DFT results

crystal, symmetry, case, functional, remark, energy of substitution [eV]
orpiment (As2S3), -, "tellurium replacing sulfur (TeS) (site 1 of 3), substitution level 1/24", MACE-MPA-0+D3(BJ) (machine-learned potential), -, 0.6
MnFe2Si, Fm-3m, "Cr substituting for Si, 1 in 8", DFT (PBEsol), -, 2.2
Ag6 Sn2 Sr1, P4/mmm, "palladium replacing silver (PdAg) (14-fold site), substitution level 1/24", DFT (r2SCAN), -, -0.4
Sb6 Sc1 Y5, C2/m, "tellurium replacing antimony (TeSb) (site 2 of 2), substitution level 1/18", BLYP, doubtful: it includes the strain energy of another functional's geometry, -0.7
Pb2SeTe, Pm, "Sb substituting for Te (site 3 of 3), 1 in 6", SOGGA, -, 1.1
Ca4 N4 Ti1, P-1, "bismuth replacing titanium (BiTi), substitution level 1/4", DFT (LDA), doubtful: it includes the strain energy of another functional's geometry, 6.5
Mo2 Nb1 Se8 V1, P-6m2, "chlorine replacing selenium (Cl(Se)) (site 4 of 4), substitution level 1/24", HSE06+D3(BJ), doubtful, -1.0
In1 Ni1 Y1, P31m, "titanium replacing yttrium (TiY), substitution level 1/9", rev-vdW-DF2, doubtful: it includes the strain energy of another functional's geometry, 1.1